Calculated properties

monoclinic HfO₂, defect pair of carbon at the oxygen position and tantalum at the hafnium position, charge state +2, 3-fold coordinated O site, C1 symmetry by RPBE at r2SCAN's lattice -> length of the defect's C-O bond 1.449 Å
α-quartz SiO₂ (P3₂21), defect pair of aluminum at the silicon position and carbon at the silicon position, charge state 0, C1 symmetry by RPBE at r2SCAN's lattice -> shortest C–O bond length at the defect 1.252 Å
Ir(111), with a quarter layer of O in fcc hollows (2×2), C atom (in C3H5O; bonded to O and C, and to O of the surface) of reacted EtCOOH (split into C3H5O (on Ir and O) and OH (on Ir)), coverage 0.98 per nm² by r2SCAN+rVV10 (remark: other products may be lower) -> bond distance R(C–O) 1.27 Å, d_C-C 1.50 Å, length of the C-O bond to the substrate 1.27 Å, height relative to the topmost heavy atom of the surface before adsorption 1.4 Å
hydroxylated (-111) surface of monoclinic ZrO₂ with 4.5 bridging OH groups per nm², C atom (in C5H7O2; bonded to O and 2 C; one of 2 alike) of reacted acetylacetone (enol) (split into C5H7O2 (on Zr) and H (on O)), surface concentration Γ = 0.75 nm⁻² by r2SCAN+rVV10 (remark: other products may be lower) -> bond distance R(C–O) 1.27 Å, C-C bond length (min) 1.40 Å, d_max(C–C) 1.50 Å, height relative to the topmost heavy atom of the surface before adsorption 2.0 Å
β-Si₃N₄(0001) termination carrying 6.0 NH₂ + 6.0 NH per nm², C atom (in C8H8O2Ru; bonded to O and Ru; one of 2 alike) of the adsorbed product of the step Ru(chd)(CO)3 → Ru(chd)(CO)2* + CO (chd = 1,3-cyclohexadiene), surface concentration Γ = 0.67 nm⁻² by r2SCAN+rVV10 (remark: the product may have lower forms) -> bond distance R(C–O) 1.16 Å, bond distance R(C–Ru) 1.88 Å, height relative to the topmost heavy atom of the surface before adsorption 2.3 Å
O(2×2)/Ru(0001) surface with hcp-site O at 1/4 ML coverage, C atom (bonded to O and W, and to 3 Ru of the surface; one of 3 alike) of intact adsorbed W(CO)6, surface concentration Γ = 0.99 nm⁻² by r2SCAN+rVV10 (remark: at best metastable, as a reacted form is lower) -> bond distance R(C–O) 1.24 Å, bond distance R(C–W) 2.09 Å, minimum adsorbate–substrate bond length d(C–Ru) 2.17 Å, longest C–Ru(surf) bond length 2.28 Å, height relative to the topmost heavy atom of the surface before adsorption 0.5 Å
clean (001) face of TiSi₂ in the C54 structure, C atom (bonded to O and W, and to Ti of the surface) of intact adsorbed W(CO)6, surface concentration Γ = 0.64 nm⁻² by r2SCAN+rVV10 (remark: the thin slab distorts; the surface is metastable, as it has a lower form; at best metastable, as a reacted form is lower) -> bond distance R(C–O) 1.18 Å, bond distance R(C–W) 1.99 Å, length of the C-Ti bond to the substrate 2.44 Å, height relative to the topmost heavy atom of the surface before adsorption 2.4 Å
bare NiSi (010) substrate (Pnma axes, b < a, c), C atom (bonded to O and 2 C, and to Si of the surface) of intact adsorbed hexafluoroacetylacetone (enol), surface concentration Γ = 0.89 nm⁻² by r2SCAN+rVV10 (remark: the thin slab distorts; the surface is metastable, as it has a lower form) -> bond distance R(C–O) 1.49 Å, C-C bond length (min) 1.50 Å, d_max(C–C) 1.53 Å, length of the C-Si bond to the substrate 2.08 Å, height relative to the topmost heavy atom of the surface before adsorption 1.7 Å
H–Si(100)(2×1) with one Si–H bond per dimer atom, C atom (in C10H14IrO4; bonded to O and 2 C; one of 4 alike) of the adsorbed product of the step Si-H* + Ir(acac)3 → Si-Ir(acac)2* + Hacac, surface concentration Γ = 0.85 nm⁻² by r2SCAN+rVV10 (remark: the product may have lower forms) -> bond distance R(C–O) 1.28 Å, C-C bond length (min) 1.40 Å, d_max(C–C) 1.50 Å, height relative to the topmost heavy atom of the surface before adsorption 3.0 Å
clean RuAl(110) surface, C atom (in C5CrO5; bonded to O and Cr, and to 2 Ru and Al of the surface; one of 2 alike) of reacted Cr(CO)6 (split into C5CrO5 (on Al and Ru) and CO (on Al and Ru)), surface concentration Γ = 1.00 nm⁻² by r2SCAN+rVV10 (remark: other products may be lower) -> bond distance R(C–O) 1.24 Å, bond distance R(C–Cr) 1.97 Å, minimum adsorbate–substrate bond length d(C–Ru) 2.19 Å, longest C–Ru(surf) bond length 2.21 Å, length of the C-Al bond to the substrate 2.21 Å, height relative to the topmost heavy atom of the surface before adsorption 1.6 Å
amorphous InGaZnO₄ with 6.9 OH groups/nm², C atom (in C5H8InO3; bonded to O and 2 C; one of 2 alike) of the adsorbed product of the step O-In(acac)2* + H2O → O-In(OH)(acac)* + Hacac (earlier: In(acac)3 binds at O-H and loses acac as Hacac), surface concentration Γ = 0.86 nm⁻² by r2SCAN+rVV10 (remark: one small patch, and a learned potential made the glass; the surface is metastable, as it has a lower form; the product may have lower forms) -> bond distance R(C–O) 1.29 Å, C-C bond length (min) 1.39 Å, d_max(C–C) 1.50 Å, height relative to the topmost heavy atom of the surface before adsorption 0.4 Å
bare TiN(100), C atom (bonded to O and Co, and to Ti of the surface) of intact adsorbed CoCp(CO)2, coverage 0.86 per nm² by r2SCAN+rVV10 (remark: partly dissociated, with a bond stretched by over 18%) -> bond distance R(C–O) 1.17 Å, bond distance R(C–Co) 1.75 Å, length of the C-Ti bond to the substrate 2.51 Å, height relative to the topmost heavy atom of the surface before adsorption 2.3 Å
clean Mo(110), C atom (in C4O4W; bonded to O and W) of the adsorbed product of the step W(CO)5* → W(CO)4* + CO* (earlier: W(CO)6 dissociates at its bond to CO), surface concentration Γ = 0.89 nm⁻² by r2SCAN+rVV10 (remark: the product may have lower forms) -> bond distance R(C–O) 1.14 Å, bond distance R(C–W) 2.05 Å, height relative to the topmost heavy atom of the surface before adsorption 3.9 Å
bare Cu(111), C atom (in CO; bonded to O, and to 3 Cu of the surface) of the adsorbed product of the step Mo(CO)6 → Mo(CO)5* + CO*, coverage 1.14 per nm² by r2SCAN+rVV10 (remark: the product may have lower forms) -> bond distance R(C–O) 1.17 Å, minimum adsorbate–substrate bond length d(C–Cu) 2.02 Å, longest C–Cu(surf) bond length 2.04 Å, height relative to the topmost heavy atom of the surface before adsorption 1.5 Å